First-principles data

With ωB97M-V//ωB97X-D3(BJ), we obtain for gaseous LaMe (name: methyllanthanum) (remark: not a one-electron transition, so may not be a spectrum's first strong band) a La 6s contribution to the orbital from which the electron is removed in vertical ionisation of 80 %, a La 5d contribution to the orbital from which the electron is removed in vertical ionisation of 16 % and a √⟨r²⟩ of the orbital emptied upon vertical ionization of 2.4 angstrom. With PBEsol on r2SCAN+rVV10 geometries, we obtain for perovskite KTaO3 (stress-free, space group Pm-3m, pseudocubic axes a ≤ b ≤ c) (remark: not checked against measurements) an average BEC of K along a of 1.15 e, an average Born dynamical charge of K along b of 1.15 e, a mean K Born charge Z* parallel to the c axis of 1.15 e, an average BEC of Ta along a of 8.75 e, an average Born dynamical charge of Ta along b of 8.75 e and a mean Ta Born charge Z* parallel to the c axis of 8.75 e. Calculations on an O atom (in OS; bonded to S) of reacted SOCl2 (split into OS (on Rh) and 2 × Cl (on Rh)) on clean Rh(111) (at a coverage of 1.01/nm²) with r2SCAN+rVV10 (remark: other products may be lower) yield a bond length d(O-S) of 1.46 angstrom and a height along the surface normal, measured from the adsorbate-free slab's topmost heavy atom of 3.0 angstrom. With transition-state theory with Eckart tunneling on PBE0-D3(BJ)//ωB97X-D3(BJ), we obtain for the gas-phase protolysis Mo(N(CH3)2)4 + HCl → Mo(N(CH3)2)3Cl + HN(CH3)2 (remark: the same calculation in ωB97M-V missed its lab check on rates; overstated, as the saddle lies below the reactants) a log₁₀ of the rate coefficient in cm³ molecule⁻¹ s⁻¹ at 100 °C in the high-pressure limit of -10.9, a log₁₀ of the rate coefficient in cm³ molecule⁻¹ s⁻¹ at 200 °C in the high-pressure limit of -11.1, a log₁₀ of the rate coefficient in cm³ molecule⁻¹ s⁻¹ at 300 °C in the high-pressure limit of -11.2 and a log₁₀ of the rate coefficient in cm³ molecule⁻¹ s⁻¹ at 400 °C in the high-pressure limit of -11.2.